{"compound": "a-InGaZnO4 at a low density of 5.53 g/cm³", "system": "Ga atom (bonded to 4 O; 3.94 Å from the defect) at interstitial H (charge -1; as H on metal; nearest metals Ga at 1.5 Å, Ga at 2.5 Å, Zn at 2.8 Å, Ga at 3.3 Å and Ga at 3.4 Å)", "method": "LAK on r2SCAN geometries", "remark": "such values missed their lab check; a learned potential made the glass; usually not the lowest form at this charge; includes a lasting rearrangement of the glass", "NQCC C_Q for Ga-71 [MHz]": -19.9}
{"compound": "the aqueous oxidation of the Si-Ge bond of SiH(SiH3)2-GeH3 (a cluster model of SiGe) by H2O2", "system": "3 further explicit waters, etchant at 1 mol/L, multistep oxidation", "method": "ωB97M-V/C-PCM//B3LYP-D4", "remark": "this method missed its lab check; ωB97M-V's barriers for Ge and SiGe are far above those from measured etch rates", "Gibbs free energy of activation ΔG‡ at 25 °C for the greatest climb from the reactants or any previously reached minimum [kJ/mol]": 144.6, "log10 of the Eyring rate constant per bond (s⁻¹) at 25 °C and 1 M etchant": -12.5}
{"compound": "beta-carborundum", "system": "silver-on-silicon substitution (Ag_Si), dopant-favourable growth limit, (Δμ_Ag, Δμ_Si) = (0, -0.59) eV with respect to the elements", "method": "r2SCAN with HSE06 band edges", "remark": "not converged with the cell's size; not checked against measurements", "formation energy (charge 0, Fermi level at VBM) [eV]": 6.15, "formation energy (charge -1, Fermi level at VBM) [eV]": 7.92, "formation energy (charge -2, Fermi level at VBM) [eV]": 10.21, "E_form (E_F at midgap) [eV]": 6.15}
{"compound": "(111) ISF in zb-Zn0.833Be0.167Se (random alloy)", "system": "no solute enrichment or depletion", "method": "DFT-r2SCAN", "remark": "this method missed its lab check", "areal fault energy [mJ/m²]": 21.0}
{"compound": "amorphous InGaZnO_x (In/Ga/Zn molar ratio 3/1/2)", "system": "In atom (bonded to 6 O; 3.65 Å from the defect) at an O vacancy holding two H (charge 0; as two H on metals; the missing O was bonded to 1 In, 1 Ga and 2 Zn; nearest metals Zn at 1.9 Å, Ga at 1.9 Å, Zn at 2.2 Å, In at 2.8 Å and Ga at 3.4 Å)", "method": "DFT-r2SCAN", "remark": "not checked against measurements; a learned potential made the glass; with the core hole its sign may differ", "initial-state chemical shift of the In 1s binding energy from its mean in the defect-free film [eV]": -0.45, "initial-state In 1s core-level shift (CLS) from the same atom's binding energy in the pristine structure [eV]": -0.35}
{"compound": "interstitial N2 molecule in amorphous In-Ga-Zn oxide (In:Ga:Zn = 4:1:1)", "system": "adjacent to a void, where the charge 0 state is an N2 molecule with no metal bound to either N, Fermi energy at the conduction band edge, relative to gaseous N2", "method": "HSE06 (relaxed in HSE06)", "remark": "a learned potential made the glass; not checked against measurements; without dispersion; one site in one model", "E_f (q = 0) [eV]": 1.85}
{"compound": "aqueous half-reaction [Cu(C2H6O7P2)(H2O)3] + e⁻ ⇌ [Cu(C2H6O7P2)(H2O)2]⁻ + H2O", "system": "ligand, in any protonation state: 1-hydroxyethane-1,1-diphosphonate", "method": "r2SCAN-D4/SMD//B3LYP-D4 with 12 explicit outer waters", "remark": "the method's mean absolute error on like measurements is 0.30 V", "E°_red (vs. SHE) [V]": -0.03}
{"compound": "NiCp adsorbed on Ni/Si-terminated NiSi(010) (axes b < a < c)", "method": "r2SCAN+rVV10//rev-vdW-DF2", "remark": "the same calculation in rev-vdW-DF2 missed its lab check", "energy of formation from Ni(s), CH4(g) and H2(g) [eV]": 4.46}
{"compound": "bare Mo(110)", "system": "inhibitor layer of pivalic acid (bound by tBuCOOH → C5H9O* + O* + ½ H2), 1.54 nm² cell, 0.7 molecules per nm²", "method": "r2SCAN+rVV10", "remark": "the first product reacted further", "work function (WF) [eV]": 4.33}
{"compound": "α-cristobalite SiO2(101) with 2.4 OSiMe3 and 2.4 OH per nm²", "system": "Si atom (in C3H9Si; bonded to 3 C, and to O of the surface) of the adsorbed product of the step O-H* + SiMe3(NMe2) → O-SiMe3* + HNMe2, coverage 0.61 per nm²", "method": "PBEsol ΔSCF on r2SCAN+rVV10 geometries", "remark": "its lab check passed, but had no case like this; one of several forms of this termination; the product may have lower forms", "Si 2p3/2 binding energy (referenced to the vacuum level of the adsorbate-free surface, calibrated to one measured line) [eV]": 105.59, "binding energy offset of the silicon 2p3/2 photoemission peak from the substrate's own peak [eV]": -1.99}
{"compound": "amorphous In2O3 with an O vacancy", "system": "Fermi level at the conduction band minimum (CBM), statistics over 15 possible electron trap sites", "method": "HSE06 (relaxed in HSE06)", "remark": "a learned potential made the glass; not checked against measurements", "percentage of sites whose stable charge state is +2 [%]": 93, "percentage of sites whose stable charge state is 0 [%]": 7}
{"compound": "the gas-phase dissociative ionization e⁻ + SnCl4(NH3) → SnCl4 + NH3⁺ + 2 e⁻", "method": "ωB97M-V//ωB97X-D3(BJ)", "remark": "not checked against measurements", "thermodynamic energy threshold E_thr at 0 K [eV]": 10.73}
{"compound": "bare wurtzite ZnO(10-10)", "system": "ordered monolayer of the phosphonic acid C4H11O3P (R-PO(OH)2 → RPO3H* + H*, R = butyl, H* on a surface anion)", "method": "BEEF-vdW on rev-vdW-DF2 geometries", "remark": "this kind of calculation missed its lab check; at one density or more, a proton has passed between the heads, so the equation gives their average form; at one density or more, protons moved, so the layer isn't quite the equation's product", "grafting density giving the lowest per-molecule energy (of 2.39, 2.98 and 3.98) [molecules/nm²]": 2.98}
{"compound": "amorphous InGaZnO_x (In/Ga/Zn molar ratio 2/1/1)", "system": "O atom (bonded to 3 In; 2.84 Å from the defect) at an O vacancy holding one H (charge +1; as H on metal; the missing O was bonded to 3 In and 1 Zn; nearest metals Zn at 1.9 Å, In at 2.2 Å, In at 2.4 Å, In at 2.6 Å and In at 3.5 Å)", "method": "DFT-r2SCAN", "remark": "not checked against measurements; a learned potential made the glass; without the cell's charged background, about 0.2 eV higher per unit of positive charge; with the core hole its sign may differ", "initial-state chemical shift of the O 1s binding energy from its mean in the defect-free film [eV]": -0.44, "initial-state O 1s core-level shift (CLS) from the same atom's binding energy in the pristine structure [eV]": 0.13}
{"compound": "wurtzite GaN alloyed with In at 16.7% of the cation sites", "system": "σ = 0, single SQS configuration, Ga40In8N48", "method": "r2SCAN+rVV10", "remark": "not checked against measurements", "unit-cell parameter a [Å]": 3.236, "c [Å]": 5.260}
{"compound": "CH3CH* + O* → CH2CH* + OH* on Rh(211)", "method": "RPBE//rev-vdW-DF2", "energy barrier measured from the isolated adsorbed reactants [eV]": 1.45}
{"compound": "bare (111)-oriented iridium surface", "system": "C atom (bonded to 3 H and C; C-C 1.51 Å) of intact adsorbed acetylacetone (enol), areal coverage of 0.98 per square nanometer", "method": "PBEsol ΔSCF on r2SCAN+rVV10 geometries", "remark": "its lab check passed, but had no case like this", "binding energy of the C 1s photoemission line (zero at the Fermi level, calibrated using one measured line) [eV]": 284.09}
{"compound": "cleavage of H from the cyclic adsorbate cyclo[C(CH(CH3)2)CH2CH2CH(CH3)CHCH]*, leaving cyclo[C(CH(CH3)2)CH2CH2C(CH3)CHCH]* and H*, on Ru(0001)", "method": "RPBE//rev-vdW-DF2", "remark": "not checked against measurements", "energy change of the surface reaction, each species adsorbed on its own [eV]": 0.00}
{"compound": "native copper oxide, modeled as Cu2O(100) with 5.6 bridging OH groups per nm², versus amorphous SiO2 with 4.1 OH groups per nm²", "system": "initial uptake of HfCl4 after the inhibitor ethanol (100 Pa; a layer with a one-molecule gap in each cell wherever it stays), p_precursor = 10 Pa", "method": "transition-state theory on r2SCAN+rVV10 (no better than guessing on published processes)", "remark": "this method missed its lab check on sticking probabilities; first steps on ideal surfaces, not a film's selectivity; one patch of a glass that a learned potential made; the limits are for a further step that takes 1 s or no time; the slab has a lower form; this approach missed its lab check on selectivity; uptake on oxidised Cu may be too low", "lower end of the estimated range of log10 of the oxidised Cu versus SiO2 uptake-rate ratio at 150 °C": -2.5, "lower end of the estimated range of log10 of the oxidised Cu versus SiO2 uptake-rate ratio at 250 °C": -2.8, "lower end of the estimated range of log10 of the oxidised Cu versus SiO2 uptake-rate ratio at 350 °C": -3.0, "log10(r_ox-Cu/r_SiO2) upper bound (150 °C)": 0.0, "log10(r_ox-Cu/r_SiO2) upper bound (250 °C)": 0.0, "log10(r_ox-Cu/r_SiO2) upper bound (350 °C)": 0.0}
{"compound": "N-for-O substitution in amorphous In-Ga oxide with 1 In to every 2 Ga", "system": "on a fourfold-coordinated O site with Ga (1.89, 2.10 Å) and In (2.21, 2.24 Å) neighbors in the defect-free host", "method": "DFT-HSE06", "remark": "a learned potential made the glass; not checked against measurements, and a related check on crystals missed; one site in one model", "transition level ε(+/−) measured from the VBM [eV]": 1.93}
{"compound": "am-Ga2O3", "system": "Ga atom (bonded to 5 O at 1.88 to 2.01 Å) (the 3rd highest in coupling of 3 such), sample 3, generated by quenching, no defect introduced", "method": "DFT-r2SCAN", "remark": "such values missed their lab check; a learned potential made the glass", "NQCC C_Q for Ga-71 [MHz]": -12.5, "quadrupolar asymmetry parameter η_Q": 0.19}
{"compound": "Al(CH3)Cl2 on the Al/Rh-terminated (110) surface of RhAl", "method": "r2SCAN+rVV10//rev-vdW-DF2", "remark": "the same calculation in rev-vdW-DF2 missed its lab check; some starts fell apart, so it may be short-lived", "adsorbate binding energy (negative = attractive) [eV]": -2.07, "E_f (vs. Al(s), CH4(g), HCl(g), H2(g)) [eV]": -3.62}
{"compound": "amorphous Al2O3 with 7.2 OH per nm²", "system": "bis(ethylbenzene)molybdenum adsorbed on a full inhibitor layer of ethanol (bound by EtOH + OH* → C2H5O* + H2O; 5.4 per nm²), 1.11 nm² cell", "method": "optB88-vdW//r2SCAN+rVV10", "remark": "not checked against measurements; crowded by its periodic images; one patch of a glass that a learned potential made; the slab has a lower form", "ΔE_ads for the molecularly adsorbed state (negative = stable) [eV]": -0.99}
{"compound": "polar Pca2_1 HfO2(001) slab between the N faces of two WN(0001) electrodes shorted together", "system": "single-domain film of 8 cation layers, sharp interfaces, WN (NiAs structure) strained to the film lattice, P relative to cubic fluorite", "method": "PBEsol on r2SCAN+rVV10 geometries", "remark": "the same calculation in HSE06 missed its lab check; the electrode is strained by up to 6.7%; an electrode reconstructed", "electron barrier height for polarization directed away from the interface [eV]": 1.69, "n-type Schottky barrier with polarisation pointing towards the interface [eV]": 4.08, "depth of the valence-band maximum below the electrode Fermi level (P away from the interface) [eV]": 2.81, "p-type SBH (polarization into the interface) [eV]": 0.42}